Computed values

With ωB97M-V//ωB97X-D3(BJ), we obtain for gaseous HfEt⁺ (singlet, rearranged, cation of: ethylhafnium) (remark: spin-contaminated) an E(triplet) − E(singlet) of 0.34 eV.
Calculations on gaseous IrCl4⁺ (singlet, cation of: iridium tetrachloride) with B2GP-PLYP-D3(BJ)//ωB97X-D3(BJ) yield an E(triplet) − E(singlet) of 0.46 eV.
Calculations on gaseous Rh(O2CH)2⁻ (singlet, anion of: bis(formato)rhodium) with ωB97M-V//ωB97X-D3(BJ) yield an E(triplet) − E(singlet) of 0.20 eV.
With PBE0-D3(BJ)//ωB97X-D3(BJ), we obtain for gaseous ZrCl3⁻ (singlet, anion of: zirconium trichloride) (remark: a ground state's spin is unsure) an E(triplet) − E(singlet) of -0.02 eV.
With ωB97M-V//ωB97X-D3(BJ), we obtain for gaseous CHI (name: iodomethylene) (remark: a ground state's spin is unsure) an E(triplet) − E(singlet) of 0.13 eV.
Calculations on gaseous Mo(NtBu)(NMe2)2 (name: (tert-butylimido)bis(dimethylamido)molybdenum) with B2GP-PLYP-D3(BJ)//ωB97X-D3(BJ) (remark: a ground state's spin is unsure) yield an E(triplet) − E(singlet) of 0.35 eV.
With B2GP-PLYP-D3(BJ)//ωB97X-D3(BJ), we obtain for gaseous Me-amd⁺ (singlet, rearranged, cation of: the neutral radical of the N,N'-dimethylacetamidinato ligand) an E(triplet) − E(singlet) of 0.55 eV.
With B2GP-PLYP-D3(BJ)//ωB97X-D3(BJ), we obtain for gaseous RuO2F⁻ (singlet, anion of: fluorodioxoruthenium) an E(triplet) − E(singlet) of 0.33 eV.
With ωB97M-V//ωB97X-D3(BJ), we obtain for gaseous La(NH2) (name: amidolanthanum) an E(triplet) − E(singlet) of 0.38 eV.
With PBE0-D3(BJ)//ωB97X-D3(BJ), we obtain for gaseous Hf(NCO)2 (name: bis(isocyanato)hafnium) an E(triplet) − E(singlet) of 0.37 eV.
Calculations on gaseous Mo(allyl)(CO)2⁺ (singlet, cation of: (allyl)dicarbonylmolybdenum) with B2GP-PLYP-D3(BJ)//ωB97X-D3(BJ) yield an E(triplet) − E(singlet) of 0.48 eV.
With r2SCAN-D4//ωB97X-D3(BJ), we obtain for gaseous MoCp2F⁺ (singlet, cation of: bis(cyclopentadienyl)fluoromolybdenum) an E(triplet) − E(singlet) of 0.01 eV.
Calculations on gaseous Ti(OEt)3⁻ (singlet, anion of: triethoxotitanium) with ωB97M-V//ωB97X-D3(BJ) yield an E(triplet) − E(singlet) of 0.28 eV.
Calculations on gaseous HfF(NH3)⁺ (singlet, cation of: amminefluorohafnium) with B2GP-PLYP-D3(BJ)//ωB97X-D3(BJ) yield an E(triplet) − E(singlet) of 0.24 eV.
With ωB97M-V//ωB97X-D3(BJ), we obtain for gaseous RhI3 (name: rhodium triiodide) (remark: a ground state's spin is unsure) an E(triplet) − E(singlet) of 0.36 eV.
Calculations on gaseous NbF4⁻ (singlet, anion of: niobium tetrafluoride) with B2GP-PLYP-D3(BJ)//ωB97X-D3(BJ) yield an E(triplet) − E(singlet) of 0.37 eV.
With r2SCAN-D4//ωB97X-D3(BJ), we obtain for gaseous Rh(EtCp)(C2H4) (name: (ethylcyclopentadienyl)(ethylene)rhodium) an E(triplet) − E(singlet) of 0.35 eV.
With r2SCAN-D4//ωB97X-D3(BJ), we obtain for gaseous Ir(CO)(CNMe)⁺ (singlet, cation of: carbonyl(methyl isocyanide)iridium) (remark: a ground state's spin is unsure; the ion may have a lower form) an E(triplet) − E(singlet) of 0.32 eV.
Calculations on gaseous Rh(NH2)2⁺ (singlet, cation of: diamidorhodium) with r2SCAN-D4//ωB97X-D3(BJ) (remark: a ground state's spin is unsure) yield an E(triplet) − E(singlet) of -0.02 eV and an electronic energy of the S = 2 state with respect to the S = 0 state of 0.38 eV.
Calculations on gaseous RhCp(CO) (name: carbonyl(cyclopentadienyl)rhodium) with B2GP-PLYP-D3(BJ)//ωB97X-D3(BJ) (remark: a ground state's spin is unsure) yield an E(triplet) − E(singlet) of 0.27 eV.
Calculations on gaseous NbO(OH)2⁻ (singlet, anion of: dihydroxooxoniobium) with r2SCAN-D4//ωB97X-D3(BJ) yield an E(triplet) − E(singlet) of 0.30 eV.
With r2SCAN-D4//ωB97X-D3(BJ), we obtain for gaseous Ti(NMe2)(OH)2⁻ (singlet, anion of: (dimethylamido)dihydroxotitanium) (remark: a ground state's spin is unsure) an E(triplet) − E(singlet) of 0.10 eV.
Calculations on gaseous Mo(cod)(CO) (name: carbonyl(1,5-cyclooctadiene)molybdenum) with PBE0-D3(BJ)//ωB97X-D3(BJ) yield an E(triplet) − E(singlet) of 0.14 eV.
With r2SCAN-D4//ωB97X-D3(BJ), we obtain for gaseous TaCl2(NMe2) (name: dichloro(dimethylamido)tantalum) (remark: a ground state's spin is unsure) an E(triplet) − E(singlet) of 0.05 eV.
Calculations on gaseous ScMe (name: methylscandium) with B2GP-PLYP-D3(BJ)//ωB97X-D3(BJ) yield an E(triplet) − E(singlet) of 0.28 eV.
Calculations on gaseous RhBr4⁺ (singlet, cation of: rhodium tetrabromide) with B2GP-PLYP-D3(BJ)//ωB97X-D3(BJ) yield an E(triplet) − E(singlet) of 1.38 eV and an electronic energy of the S = 2 state with respect to the S = 0 state of 1.40 eV.
With B2GP-PLYP-D3(BJ)//ωB97X-D3(BJ), we obtain for gaseous Rh(OMe)3 (name: trimethoxorhodium) an E(triplet) − E(singlet) of 0.50 eV.
With ωB97M-V//ωB97X-D3(BJ), we obtain for gaseous Ni(acac)2 (name: bis(acetylacetonato)nickel) (remark: a ground state's spin is unsure; spin-contaminated) an E(triplet) − E(singlet) of 0.03 eV.
Calculations on gaseous HfH3⁻ (singlet, anion of: hafnium trihydride) with ωB97M-V//ωB97X-D3(BJ) (remark: a ground state's spin is unsure) yield an E(triplet) − E(singlet) of 0.06 eV.
With PBE0-D3(BJ)//ωB97X-D3(BJ), we obtain for gaseous IrMeF⁺ (singlet, rearranged, cation of: fluoro(methyl)iridium) an E(triplet) − E(singlet) of 0.58 eV.
Calculations on gaseous WCp(CO)(NO) (name: carbonyl(cyclopentadienyl)(nitrosyl)tungsten) with r2SCAN-D4//ωB97X-D3(BJ) (remark: a ground state's spin is unsure) yield an E(triplet) − E(singlet) of 0.09 eV.
With B2GP-PLYP-D3(BJ)//ωB97X-D3(BJ), we obtain for gaseous HfCp(NMe2) (name: (cyclopentadienyl)(dimethylamido)hafnium) an E(triplet) − E(singlet) of 0.16 eV.